Computed values

| Formula | Space group | System | Method | Remark | Result |
|---|---|---|---|---|---|
| LiMg6 | P63/m, no. 176 | (0001) facet | r²SCAN | - | electron work function 3.87 eV |
| Mg4CdTe5 | I-4 | - | r2SCAN with independent particles and G0W0's gap, at 589 nm | - | double refraction at 589 nm (if that is longer than the direct-gap wavelength) 0.000; real part of the refractive index at 589 nm (provided the direct gap exceeds the photon energy) 2.35 |
| LaCuOTe | P4/nmm | - | r²SCAN | - | formation energy from the elements -2.09 eV per atom |
| DyAl2Ge2 | P-3m1, no. 164 | - | r2SCAN, for the best-conducting or the mean polarisation | - | threshold energy for interband transitions to give ε″ = 1 (most conductive or averaged polarisation) 0.33 eV |
| SnAsS | P-1, no. 2 | - | r2SCAN+rVV10, harmonic | - | lowest optical phonon frequency ω_opt(Γ) in r2SCAN (< 0 if imaginary) 56 cm^-1; r2SCAN maximum zone-center phonon frequency without the nonanalytic correction 352 cm^-1; min. cell-doubling phonon freq. (r2SCAN, imaginary as negative) 20 cm^-1; largest-magnitude imaginary frequency in the r2SCAN phonon spectrum (shown as negative, 0 if none) 0 cm^-1; maximum phonon frequency (r2SCAN) 355 cm^-1; r2SCAN phonon frequency averaged over all modes 169 cm^-1 |
| NaTlTe | P4/nmm, no. 129 | (201) facet | r2SCAN+rVV10 | - | specific surface energy 0.33 J/m2 |
| MgSnP2 | I-42d | - | r2SCAN's bands fitted to HSE06's (with spin-orbit coupling) | - | HSE06+SOC band gap of the bands used 2.10 eV |
| BiMoO4 | Cmcm | - | Boltzmann equation in r2SCAN | without scattering by electrons; metallic, and in good metals electrons carry most of the heat; the lattice part leaves out scattering by electrons, so may be too high | lattice thermal conductivity anisotropy ratio κ_max/κ_min at 300 K (BTE, r2SCAN) 3.24; κ_lat along the lowest-conductivity axis (T = 300 K, BTE, r²SCAN) 2.15 W/m-K; r2SCAN direction-averaged lattice thermal conductivity κL at 300 K 4.1 W/m-K |
| GaAlTe3 | Cc, no. 9 | - | r2SCAN+rVV10 | - | B0 31 GPa |
| Zn5TeSe4 | I-4m2, no. 119 | - | Boltzmann equation in r2SCAN | - | proportion of κL due to wave-like phonon tunnelling at 300 K (Boltzmann equation, r2SCAN) 1.48 %; lattice thermal conductivity anisotropy ratio κ_max/κ_min at 300 K (BTE, r2SCAN) 1.50; r2SCAN phonon thermal conductivity κph in the direction of poorest heat conduction at 300 K 8.60 W/m-K; mean relative spectral width of the phonon modes at 300 K from Boltzmann transport theory at the r²SCAN level 0.99 %; orientation-averaged phonon thermal conductivity at 300 K from r²SCAN Boltzmann transport calculations 11.47 W/m-K |
| Ca4Al6O13 | I-43m | - | r²SCAN | - | τ_4ph⁻¹/τ_tot⁻¹ for heat-carrying modes (r2SCAN-BTE, T = 300 K) 7.5 % |
| Cs2AgInCl6 double perovskite | Fm-3m | (111) surface | r²SCAN | - | specific surface energy 0.22 J/m2 |
| SrSc2Te4 | Pnma | - | r2SCAN+rVV10 | - | formation energy from the elements -1.61 eV per atom |
| Cu2In2Se3S | C2, no. 5 | - | r²SCAN | - | net spin moment 0.00 μB/atom |
| cubic BaSnO3 | Pm-3m | - | r²SCAN | - | calculated hydrostatic band-gap deformation potential (∂Eg/∂ ln V) -13.02 eV; band gap pressure coefficient 82.1 meV per GPa; calculated volume deformation potential of the minimum direct band gap -12.69 eV |
| Ca2RhAl3 | P63/mmc, no. 194 | - | r²SCAN | - | clean-limit London penetration depth (r2SCAN, with any spin-orbit correction) 62 nm; r2SCAN superconducting coherence length in the clean limit, including any spin-orbit correction 2753 nm; λ⟨ω²⟩ 211.1 meV²; logarithmic average phonon frequency ω_log in r2SCAN, including any spin-orbit correction 20.9 meV |
| AgSn2Se3 | P-3m1, no. 164 | - | r2SCAN+rVV10 | - | net spin moment 0.00 μB/atom |
| CuCrHfSe4 | Imma | - | r²SCAN | - | volume per atom 21.7 Å³/atom |
| Lu3AlO6 | R-3, no. 148 | - | r²SCAN | - | κL along a at 300 K (BTE, r2SCAN) 11.95 W/m-K; κ_lat,b (300 K, BTE, r2SCAN) 11.95 W/m-K; c-axis lattice thermal conductivity at 300 K from the Boltzmann transport equation with r2SCAN 10.60 W/m-K; phonon mean free path at which the normalized cumulative κL reaches 0.5 (BTE with r2SCAN, T = 300 K) 127.8 nm; lattice contribution to the thermal conductivity at 300 K (directional average, single isotope per element, r2SCAN + BTE) 11.50 W/m-K; τ_4ph⁻¹/τ_tot⁻¹ for heat-carrying modes (r2SCAN-BTE, T = 300 K) 2.0 % |
| Sr6Nb2O11 | P1, no. 1 | - | r²SCAN | - | formation energy from the elements -3.15 eV per atom |
| double perovskite Ca2CoReO6 | - | - | r2SCAN+U | - | formation energy from the elements -2.43 eV per atom |
| K2MnV4O12 | P21/c | - | r2SCAN+U | the magnetic order is undecided | net spin moment 0.26 μB/atom |
| BaMg2P2 | P-3m1, no. 164 | - | r²SCAN | - | net spin moment 0.00 μB/atom |
| 2H-tin(IV) sulfide | P-3m1, no. 164 | - | r²SCAN | - | r2SCAN electron-phonon coupling constant λ at a doping of 0.1 electrons per atom 1.16; logarithmic average phonon frequency ω_log at a doping of 0.1 electrons per atom in r2SCAN 17.5 meV; superconducting critical temperature Tc at an electron doping of 0.1 per atom (anisotropic theory, r2SCAN) 19.2 K; r2SCAN superconducting transition temperature at a doping of 0.1 electrons per atom 18.9 K |
| RbGdS2 | R-3m | temperature: 300 | Boltzmann equation in PET-OMat, on a structure that the potential relaxed and DFT didn't | - | MLIP-BTE ⟨κ_lat⟩ at 300 K 3.12 W/m-K; largest eigenvalue of the κl tensor at 300 K (MLIP + BTE) 3.69 W/m-K; phonon thermal conductivity κph in the direction where it is lowest, from the Boltzmann equation with an ML potential at 300 K 1.96 W/m-K; κL anisotropy (max/min) at 300 K from the phonon BTE with an ML potential 1.89; κL,avg (300 K, isotopically pure, BTE, MLIP) 3.15 W/m-K; phonon ⟨Γ/ω⟩ at 300 K (MLIP, BTE) 2.28 % |
| Sc4ZrO | C2/c, no. 15 | (010) facet | r²SCAN | - | electron work function 3.41 eV |
| Sr2Au3Bi | Fmmm, no. 69 | - | r²SCAN | - | intermediate-to-maximum principal plasma frequency ratio 0.97; flat-surface solar absorptance 49 %; visible light transmittance of a film 10 nm thick 38 %; Q_LSP (−ε′/ε″) at 633 nm 0.23; spectral reflectance at 633 nm 52 %; 633 nm reflectivity contrast between light polarizations 24 points |
| SrAg5 | P6/mmm | - | r²SCAN | - | shear elastic modulus 26 GPa; Young's modulus E 69 GPa |
| Sc3Rh2Ge3 | Cmcm, no. 63 | - | r2SCAN, with independent particles | - | k_film(365 nm) 2.38; film refractive index at 365 nm 2.76 |
| MgAs2O6 | P-31m, no. 162 | (10-12) facet | r²SCAN | - | ionization potential (IP) 7.72 eV |
| PbMn2O6 | P-31m, no. 162 | - | Boltzmann equation in the hybrid HSE06 | - | coherence fraction κC/κL at 300 K (HSE06, BTE) 1.00 %; mean relative phonon linewidth at 300 K (HSE06) 0.8 % |
| Mn7Pt9 | I4/mmm, no. 139 | - | r²SCAN | - | shear elastic modulus 90 GPa; Young's modulus E 233 GPa |